| Compound | System | Method | Remark | Result |
|---|---|---|---|---|
| gaseous PtF(acac)⁺ | cation of: (acetylacetonato)fluoroplatinum | ωB97M-V//ωB97X-D3(BJ) | - | ground-state 2S + 1 value 2 |
| gaseous PtF4I2 | - | ωB97M-V//ωB97X-D3(BJ) | - | 2S + 1 of the lowest-energy spin state 3 |
| gaseous Co(MeCp)(chd)⁺ | cation of: (1,3-cyclohexadiene)(methylcyclopentadienyl)cobalt | ωB97M-V//ωB97X-D3(BJ) | - | ground-state 2S + 1 value 2 |
| gaseous Pt(OH)(dmap)⁻ | anion of: (1-dimethylamino-2-propoxo)(hydroxo)platinum | ωB97M-V//ωB97X-D3(BJ) | - | ground-state 2S + 1 value 2 |
| gaseous MoH3Cl2 | - | ωB97M-V//ωB97X-D3(BJ) | - | 2S + 1 of the lowest-energy spin state 2 |
| gaseous Mo(N(CH3)2)I3 | - | ωB97M-V//ωB97X-D3(BJ) | - | 2S + 1 of the lowest-energy spin state 3 |
| gaseous NiCpF | - | ωB97M-V//ωB97X-D3(BJ) | - | 2S + 1 of the lowest-energy spin state 3 |
| gaseous In(NMe3)⁻ | in loosely held pieces, anion of: (trimethylamine)indium | ωB97M-V//ωB97X-D3(BJ) | - | ground-state 2S + 1 value 3 |
| gaseous Cr(CO)4(CNMe)⁺ | cation of: tetracarbonyl(methyl isocyanide)chromium | ωB97M-V//ωB97X-D3(BJ) | a ground state's spin is unsure | ground-state 2S + 1 value 4 |
| gaseous MoBrCl4 | - | ωB97M-V//ωB97X-D3(BJ) | - | 2S + 1 of the lowest-energy spin state 2 |
| gaseous Co(EtCp)(HCOO) | - | ωB97M-V//ωB97X-D3(BJ) | a ground state's spin is unsure | 2S + 1 of the lowest-energy spin state 4 |
| gaseous Pd(OH)(dmap) | name: (1-dimethylamino-2-propoxo)(hydroxo)palladium | ωB97M-V//ωB97X-D3(BJ) | - | ground-state 2S + 1 value 1 |
| gaseous Mo(CH3O)2Cl3 | - | ωB97M-V//ωB97X-D3(BJ) | - | 2S + 1 of the lowest-energy spin state 2 |
| gaseous Cr(CO)4(PH3)⁻ | anion of: tetracarbonyl(phosphine)chromium | ωB97M-V//ωB97X-D3(BJ) | - | ground-state 2S + 1 value 2 |